Simulation summary

[PBEsol on r2SCAN geometries] RuTi (space group Pm-3m), Si_{Ru}, rich limits set by the pure elements or spontaneous vacancies, ignoring other compounds (remark: not checked against measurements): defect formation energy of dissolved Si, Ru-rich chemical potentials, bulk Si reference = 0.66 eV, defect formation energy of dissolved Si, Ti-rich chemical potentials, bulk Si reference = -0.85 eV
[PBEsol on r2SCAN geometries] Pd2Si (space group P-62m), Co_{Si}, the lowest of the inequivalent sites (remark: not checked against measurements): defect formation energy of dissolved Co, chemical potentials fixed by bulk Co and bulk Si = 3.01 eV